| Compound | Space group | Case | Method | Remark | Result |
|---|---|---|---|---|---|
| (100) SnPt2Ca2 surface | Immm, No. 71 | thickness t = 4.4 Å | hybrid DFT (HSE06) | - | DOS near EF (about ±0.2 eV) 0.592 states/eV per atom |
| (010) AlPd2Sr surface | Pmmn, No. 59 | thickness t = 6.9 Å | mBEEF | doubtful | DOS near EF (about ±0.2 eV) 0.358 states/eV per atom |
| (0001) Co9Nb2Ta surface | R-3m, No. 166 | thickness t = 12.3 Å | hybrid DFT (HSE06) | - | DOS near EF (about ±0.2 eV) 0.290 states/eV per atom; spin polarization ratio near the Fermi energy -6.92 %; largest local spin magnetic moment μ_spin 1.783 Bohr magnetons |
| HfTa2Ge2 | P4/mbm | - | vdW-DF3-opt2 | - | DOS near EF (about ±0.2 eV) 0.263 states/eV per atom |
| Hf5C4N | I4/m | - | optPBE-vdW | - | DOS near EF (about ±0.2 eV) 0.152 states/eV per atom |
| (001) In4Cu surface | P4/nbm, No. 125 | thickness t = 5.8 Å | HSEsol | - | DOS near EF (about ±0.2 eV) 0.378 states/eV per atom |
| (11-20) Sn2Pd4MgSr surface | R-3m, No. 166 | thickness t = 11.3 Å | DFT (r2SCAN) | doubtful | DOS near EF (about ±0.2 eV) 0.447 states/eV per atom |
| (110) Zn4Ca5Ge surface | P4/mmm, No. 123 | thickness t = 7.6 Å | DFT (LDA) | - | DOS near EF (about ±0.2 eV) 0.678 states/eV per atom |
| (100) GaZn2Hf2 surface | P4/mbm, No. 127 | thickness t = 12.8 Å | DFT (LDA) | - | DOS near EF (about ±0.2 eV) 0.639 states/eV per atom |
| (100) Ir8Fe3 surface | C2/m, No. 12 | thickness t = 12.2 Å | HISS | - | DOS near EF (about ±0.2 eV) 0.419 states/eV per atom; spin polarization ratio near the Fermi energy 7.85 %; largest local spin magnetic moment μ_spin 3.665 Bohr magnetons |
| CaAu2AgAl2 | P-3m1 | (11-20) surface, 11.1 Å film | DFT-PBEsol | - | DOS near EF (about ±0.2 eV) 0.402 states/eV per atom |
| La2ScTe2S2 | I4/mmm | - | DFT (r2SCAN) | - | DOS near EF (about ±0.2 eV) 0.652 states/eV per atom |
| RhCuSrSb2 | P4/nmm, No. 129 | - | DFT (r2SCAN) | - | DOS near EF (about ±0.2 eV) 0.402 states/eV per atom |
| Cu2InSn | Pmmn | (100) surface, 4.1 Å film | hybrid DFT (HSE06) | doubtful | DOS near EF (about ±0.2 eV) 0.523 states/eV per atom |
| ZnRhTi | P-3m1, No. 164 | - | optPBE-vdW | - | DOS near EF (about ±0.2 eV) 0.602 states/eV per atom |
| Pt2TaS2Se4 | Cm, No. 8 | - | r²SCAN+rVV10 | - | DOS near EF (about ±0.2 eV) 0.425 states/eV per atom |
| (100) La3As2S surface | Immm, No. 71 | thickness t = 8.5 Å | hybrid DFT (HSE06) | - | DOS near EF (about ±0.2 eV) 0.414 states/eV per atom |
| ZnHf2C | - | (10-10) surface slab, thickness: approx. 8 Å, indexing: ordered cell, substitution: Sn for outermost Zn | hybrid DFT (HSE06) | doubtful | DOS near EF (about ±0.2 eV) 0.311 states/eV per atom |
| (111) L12 InPt3 surface | Pm-3m, No. 221 | thickness t = 4.6 Å | hybrid DFT (HSE06) | doubtful | DOS near EF (about ±0.2 eV) 0.691 states/eV per atom |
| CoTe (cobalt monotelluride) | P4/nmm, No. 129 | - | rVV10 | - | DOS near EF (about ±0.2 eV) 1.026 states/eV per atom; mean Fermi velocity ⟨vF⟩ 2.852 10⁵ m/s |
| (11-20) SnV4C2Se surface | P-6m2, No. 187 | thickness t = 6.2 Å | rev-vdW-DF2 | - | DOS near EF (about ±0.2 eV) 0.822 states/eV per atom |
| (10-10) Cu2YbLiP2 surface | P-3m1, No. 164 | thickness t = 6.8 Å | hybrid DFT (HSE06) | - | DOS near EF (about ±0.2 eV) 0.403 states/eV per atom |
| (100) Zr3Se surface | I-4, No. 82 | thickness t = 11.0 Å | r²SCAN+D3(BJ) | - | DOS near EF (about ±0.2 eV) 0.989 states/eV per atom |
| (11-20) Sc2Y3 surface | R-3m, No. 166 | thickness t = 6.8 Å | DFT (LDA) | - | DOS near EF (about ±0.2 eV) 2.295 states/eV per atom |